First-principles data

| compound | symmetry | case | functional | average isomer shift relative to CaSnO3 or SnO2 [mm/s] |
|---|---|---|---|---|
| Ni2PdSn4 intermetallic | #166 | 119Sn Mössbauer resonance | r2SCAN meta-GGA | 1.90 |
| PbUSn2S6 (lead uranium tin sulfide) | #146 | 119Sn Mössbauer resonance | r2SCAN+rVV10 | 3.65 |
| Y3Al2Sn4 | C2/m | 119Sn Mössbauer spectrum | r2SCAN meta-GGA | 2.00 |
| La2Ni4IrSn3 intermetallic | #115 | 119Sn Mössbauer resonance | r2SCAN meta-GGA | 1.70 |
| Sn5S2Br6 | #12 | 119Sn Mössbauer resonance | r2SCAN+rVV10 | 3.85 |
| La2Ag3AuSn4 intermetallic | #115 | 119Sn Mössbauer resonance | r2SCAN meta-GGA | 1.93 |
| Ba2Zn4GaSn3 intermetallic | #115 | 119Sn Mössbauer resonance | r2SCAN meta-GGA | 1.93 |
| LaInSn6 | P4/mmm | 119Sn Mössbauer spectrum | r2SCAN meta-GGA | 2.63 |